PBE run on Zr3GeO8 (I-42m), +2% uniaxial strain along [110] finished: strain averaged over the two transverse directions = -0.613 %
PBEsol run on Ba2NbO6V (P4/mmm, #123), -1.5% uniaxial strain along [001] finished: strain averaged over the two transverse directions = 0.336 %
PBEsol run on ordered Ge0.2Si0.8C (I-4m2, #119), +2.4% uniaxial strain along [110] finished: strain averaged over the two transverse directions = -0.589 %
PBE run on AsNi6P3Sc (P-6m2, #187), -2.4% uniaxial strain along [0001] finished: strain averaged over the two transverse directions = 0.849 %
LDA run on TiTa5Al2C4 (P3m1), -2.4% uniaxial strain along [11-20] finished: strain averaged over the two transverse directions = 0.575 %
PBEsol run on C3Hf2Mo (P63mc, #186), +1.5% uniaxial strain along [11-20] finished: strain averaged over the two transverse directions = -0.714 %
PBEsol run on NiSi2Ti (P4/mmm, #123), +1% uniaxial strain along [001] finished: strain averaged over the two transverse directions = -0.286 %
PBEsol run on HfZrN2 (P-6m2), -0.8% uniaxial strain along [1-100] finished: strain averaged over the two transverse directions = 0.173 %
PBEsol run on N5NbTi4 (R-3m, #166), -0.8% uniaxial strain along [0001] finished: strain averaged over the two transverse directions = 0.257 %
PBE run on CuO (P42/mmc), +0.75% uniaxial strain along [001] finished: strain averaged over the two transverse directions = -0.320 %
PBE run on A-type praseodymium(III) oxide (P-3m1, #164), -4.5% uniaxial strain along [1-100] finished: strain averaged over the two transverse directions = 2.270 %
PBE+D3(BJ) run on S6TaTe2W3 (P3m1, #156), +1.5% uniaxial strain along [1-100] finished: strain averaged over the two transverse directions = -0.369 %
PBEsol run on Ru2TaTi (P4/mmm, #123), +1% uniaxial strain along [001] finished: strain averaged over the two transverse directions = -0.378 %
PBEsol run on ordered ZnSe0.5Te0.5 (R3m, #160), +1% uniaxial strain along [0001] finished: strain averaged over the two transverse directions = -0.245 %
PBEsol run on CdMgO6Zn4 (P3m1, #156), +0.5% uniaxial strain along [1-100] finished: strain averaged over the two transverse directions = -0.182 %
PBE run on AlGaO4Zn (R3m, #160), -3% uniaxial strain along [11-20] finished: strain averaged over the two transverse directions = 1.203 %